When Co9ZnGa2 in P4/mmm is calculated with PBEsol+SOC, the density of states within about 0.4 eV of the Fermi energy is 1.440 states/eV per atom, the highest spin magnetic moment among all atomic sites is 1.545 Bohr magnetons and the largest orbital moment magnitude on any atom is 0.117 Bohr magnetons.
We ran MACE-MPA-0 (machine-learned potential) on Ca3HfGeO7 in I4mm and found that its heat of formation is -2.9 eV/atom.
When Ag3Ga2 in C2/m is calculated with r2SCAN+SOC (remark: doubtful: it includes the strain energy of another functional's geometry), the heat of formation is 0.1 eV/atom.
We ran GGA-PBEsol on YTa7O19 in P-6c2 (under biaxial strain of +1.5% in the (0001) plane, other dimensions fixed) and found that its ε(0) is 47.
When Ti2NbTe4 in C2/m is calculated with PET-OMat-S (machine-learned potential), the minimum optical phonon frequency ω_min at the Γ point (imaginary modes negative) is 72.40 1/cm.
We ran HSE on Mn3Fe2Co2 in R3m (+0.5% (0001) biaxial strain) and found that its calculated E_gap is 0.0 eV.
When C10H4Cl2N2S in P-1 (at 3 GPa) is calculated with evGW0@PBEsol, the calculated E_gap is 2.9 eV.
We ran DFT-LDA on Ca3ZnO in Pm-3m and found that its density of states within about 0.2 eV of the Fermi energy is 0.743 states/eV per atom.
When AgCu2I4 in P-42m (under biaxial strain of +2% in the (110) plane, other dimensions fixed) is calculated with GGA-PBEsol, the density of states within about 0.2 eV of the Fermi energy is 0.764 states/eV per atom, the E(ε) − E(0) is 3.889 meV/atom and the average in-plane stress (tensile positive) is 0.969 GPa.
We ran WC on Sc2CoAs in Amm2 (under biaxial strain of +2.4% in the (010) plane, other dimensions fixed) and found that its density of states within about 0.2 eV of the Fermi energy is 0.706 states/eV per atom and its Fermi velocity averaged over the Fermi surface is 1.912 10⁵ m/s.
When MnNi6Hg in P-6m2 is calculated with GGA-PBEsol, the heat of formation is 0.1 eV/atom.
When GeClBr in C2/m (at 4 GPa) is calculated with HSE, the calculated E_gap is 2.9 eV.
When InAl2P3 in Imm2 is calculated with r²SCAN, the calculated E_gap is 1.8 eV.
We ran GGA-PBEsol on Ti2NbMoC3 in Cm and found that its calculated E_gap is 0.0 eV.
We ran GLLB-SC on CaGa4O7 in C2/c (uniaxial ε_[100] = +2.4%, ε_⊥ = 0) and found that its calculated E_gap is 5.2 eV.
When C3F5AuClN in P21/m is calculated with r2SCAN+D4 (remark: doubtful), the m_h* (harmonic average over directions) is 4.950 m_0.
We ran GGA-PBEsol on Pb4Zn2Se5Te in P-3m1 and found that its heat of formation is -0.4 eV/atom.
When a 2D form of PbFI (uniaxially strained in-plane by +2%, normal to a shortest lattice vector) is calculated with HSE, the calculated E_g (direct) is 3.575 eV, the E(ε) − E(0) is 1.329 meV/atom and the in-plane uniaxial stress (+ tensile, − compressive) is 0.945 N/m.
We ran r2SCAN+D3(BJ) on Cu2NCl in P-6m2 and found that its density of states within about 0.4 eV of the Fermi energy is 0.630 states/eV per atom, its DOS spin polarization near E_F is -15.77 % and its highest spin magnetic moment among all atomic sites is 0.584 Bohr magnetons.
When In2B2NAs3 in Amm2 (at 3 GPa) is calculated with GGA-PBEsol, the average volume per atom is 17 Å3/atom.
We ran r²SCAN on Nb2TaMo6 in C2/m and found that its average volume per atom is 16 Å3/atom.
We ran mBEEF on C8H4Cr2Se8P2 in Cmce and found that its m_h* (harmonic average over directions) is 0.887 m_0.
When C3H20N4S10 in Fmm2 is calculated with DFT-LDA (remark: doubtful), the m_h* (harmonic average over directions) is 4.668 m_0.
We ran r²SCAN on CdMn3Se2Te2 in R3m (remark: not the ground state) and found that its calculated E_gap is 0.3 eV.
We ran r²SCAN on Pb2CdS3 in Amm2 (remark: doubtful) and found that its electron effective mass is 0.54 m_0.
We ran GGA-PBEsol on In5GaAlSb7 in R3m and found that its heat of formation is 0.0 eV/atom.
We ran r²SCAN on K2LiGaF6 in Fm-3m and found that its average volume per atom is 12 Å3/atom.
When GeO2 in Ama2 is calculated with optB88-vdW, the m_h* (harmonic average over directions) is 4.707 m_0.
When HfTa2VO8 in C222 (at 6 GPa) is calculated with HSE, the magnetic moment is 0.2 μ_B/atom.
We ran HSE on Ag3Rh3Cu6Al4 in Cm and found that its density of states within about 0.4 eV of the Fermi energy is 0.232 states/eV per atom.
We ran GGA-PBEsol on Y2AgCd in P4/mmm (+3.6% (001) biaxial strain) and found that its calculated E_gap is 0.0 eV.
When Sr3Hg2Sn2 in Immm is calculated with PET-MAD-S 1.6 (machine-learned potential), the Hill shear modulus is 20.82 GPa, the Hill-averaged Young's modulus is 52.08 GPa, the VRH Poisson's ratio is 0.251, the longitudinal acoustic velocity (polycrystalline average) is 3.091 km s⁻¹, the polycrystalline shear wave velocity is 1.783 km s⁻¹ and the elastic-constant Debye temperature T_D is 184.4 K.